First-principles data

| compound | space group | case | method | remark | result | experiment |
|---|---|---|---|---|---|---|
| Rb$_{5}$Nb$_{12}$O$_{32}$ | P2/m, no. 10 | - | r²SCAN | - | Wulff-shape surface energy Σγ_hkl A$_{hkl}$/ΣA_hkl 0.37 J m⁻²; fraction of the Wulff shape covered by the predominant {hkl} family 64 %; flatness of the Wulff construction 3.36; elongation of the equilibrium morphology 1.11; sphericity (Wulff construction) 0.68; formation energy ΔE$_{f}$ for a 5 nm crystallite -2.757 eV/atom | - |
| PbB4O7 | Pmn21 | - | r2SCAN with spin-orbit coupling | - | Rashba contribution to the spin texture at the conduction band edge (r2SCAN) 0.00 %; valley splitting at the valence band maximum (r2SCAN) 0.000 meV | - |
| ZnGa$_{2}$SnAs$_{4}$ | I-42m, no. 121 | - | r²SCAN | - | compression modulus 67 GPa | - |
| Ba$_{4}$Sr$_{4}$Ca$_{4}$H$_{5}$F$_{19}$ | P-42m, no. 111 | (001) surface | r²SCAN | - | surface energy γ 0.42 J m⁻² | - |
| orthorhombic Sn$_2$PdCdO$_6$ | Cmmm, no. 65 | - | HSE06 | - | calculated minimum direct energy gap 2.34 eV | - |
| Mg$_{11}$InSe$_{8}$S$_{4}$ | P1, no. 1 | - | HSEsol | - | calculated band-gap energy 1.37 eV | - |
| ordered W$_{0.5}$Mo$_{0.5}$O$_{3}$ | P2$_{1}$, no. 4 | - | r2SCAN+U+rVV10 | - | modulus of elasticity in shear 53 GPa; Young's modulus (Y) 118 GPa | - |
| RaBe$_{13}$ | Fm-3c, no. 226 | face: (1 0 0) | r²SCAN | - | Wulff-shape surface energy Σγ_hkl A$_{hkl}$/ΣA_hkl 1.12 J m⁻²; fraction of the Wulff shape covered by the predominant {hkl} family 79 %; flatness of the Wulff construction 1; elongation of the equilibrium morphology 1; sphericity (Wulff construction) 0.88; formation energy ΔE$_{f}$ for a 5 nm crystallite 0.228 eV/atom | - |
| Pd$_{8}$H$_{7}$ | Fm-3m, no. 225 | - | r²SCAN | - | E$_{f}$ -0.06 eV/atom | - |
| Hf$_{3}$Ge | P4$_{2}$/n, no. 86 | (211) surface | r²SCAN | - | surface energy γ 2.06 J m⁻² | - |
| TaVO$_{4}$ | I4$_{1}$md, no. 109 | - | r2SCAN+rVV10 | - | atomic volume 11.0 Å³ per atom | - |
| TiSi$_{2}$P$_{2}$SeS | Pnma, no. 62 | - | r²SCAN | - | volumetric mass density 3.07 g/cc; E$_{compound}$ − E$_{competing}$ phases 10 meV/atom; E$_{coh}$ per atom 4.45 eV/atom; density of states at the Fermi level 0.04 per eV per atom | - |
| LaY$_{5}$W$_{4}$Sb$_{2}$O$_{24}$ | P2, no. 3 | - | r²SCAN | - | magnetization M 0.00 Bohr magnetons per atom | - |
| ScZrAl$_{19}$B$_{42}$ | Pm, no. 6 | - | r²SCAN | - | atomic volume 8.7 Å³ per atom | - |
| CsGaS$_{2}$-mC16 | C2/c, no. 15 | - | the study of doping limits (r2SCAN, against HSE06's band edges) | - | p-type dopability limit above the valence band edge 0.11 eV | - |
| NiAu$_{31}$Tl$_{15}$PbSb$_{2}$As$_{2}$P$_{28}$ | Pm, no. 6 | - | LDA | - | atomic volume 20.6 Å³ per atom | - |
| calcium fluoride (CaF$_{2}$) | P4$_{2}$/mnm, no. 136 | - | r²SCAN | - | volumetric mass density 2.73 g/cc; E$_{compound}$ − E$_{competing}$ phases 83 meV/atom; E$_{coh}$ per atom 5.44 eV/atom | CaF2 (Fm-3m): cohesive energy = 370 kcal/mol (total bonding energy per mole of formula units); CaF2 (fluorite, Fm-3m): density = 3.1 g/cm³ |
| Zr$_{5}$Tl$_{4}$C$_{4}$ | P-3m1, no. 164 | - | r²SCAN | - | E$_{f}$ -0.67 eV/atom | - |
| BaLa$_{2}$UO$_{7}$ | Cmcm, no. 63 | - | PBE0 | - | atomic volume 16.9 Å³ per atom | - |
| Cs3AuI2 | Amm2 | (100) surface | band alignment in G0W0 (on r2SCAN's bands) | about 3.1 eV less on a face of like energy; a learned potential puts a cut that couldn't be used 0.07 J/m² lower | CBO vs Si (G0W0, most stable face) 4.55 eV | - |
| ErPt$_{3}$Ga$_{2}$ | P6$_{3}$/mmc, no. 194 | - | r²SCAN | - | volumetric mass density 14.66 g/cc; E$_{compound}$ − E$_{competing}$ phases -27 meV/atom; density of states at the Fermi level 0.32 per eV per atom | - |
| titanium orthosilicate (TiSiO$_{4}$) | Cmcm, no. 63 | - | HSE06 | - | calculated band-gap energy 3.32 eV | - |
| Cs$_{10}$Mg$_{7}$Zn$_{3}$As$_{10}$ | P-4m2, no. 115 | - | r2SCAN+rVV10 | - | calculated band-gap energy 0.85 eV | - |
| Na$_{2}$AuTaO$_{4}$ | C2/c, no. 15 | - | HSE06 | - | E$_{f}$ -2.00 eV/atom | - |
| Tc$_{3}$Pd$_{4}$ | P6$_{3}$/m, no. 176 | - | r²SCAN | - | volumetric mass density 11.76 g/cc; E$_{coh}$ per atom 5.12 eV/atom; density of states at the Fermi level 0.55 per eV per atom | - |
| Al$_{2}$Ge$_{5}$O$_{13}$ | P-1, no. 2 | - | r2SCAN+rVV10 | - | modulus of elasticity in shear 153 GPa; Young's modulus (Y) 381 GPa | - |
| pyrite-type platinum diarsenide | - | (100) surface | r²SCAN | - | surface energy γ 1.23 J m⁻² | - |
| Zr3O | R32 | - | r²SCAN | - | Wulff-shape surface energy Σγ_hkl A$_{hkl}$/ΣA_hkl 1.86 J m⁻²; flatness of the Wulff construction 1; elongation of the equilibrium morphology 1.05; sphericity (Wulff construction) 0.95; formation energy ΔE$_{f}$ for a 5 nm crystallite -1.256 eV/atom | - |
| Co$_{3}$Ir | R-3m, no. 166 | - | r²SCAN | - | E$_{f}$ 0.05 eV/atom | - |
| Ba$_{2}$CaSnTe$_{4}$ | Cm, no. 8 | - | HSE06 | - | E$_{f}$ -1.52 eV/atom | - |
| Ta$_{2}$CS | P6$_{3}$/mmc, no. 194 | - | r²SCAN | - | compression modulus 203 GPa | - |
| ZnAl | R-3m | interstitial H | r²SCAN | - | binding energy (BE) of one additional H atom -0.76 eV; partial atomic volume of a single added H atom 3.7 Å3; ΔM$_{tot}$ of the cell on adding one H atom 0.00 μB | - |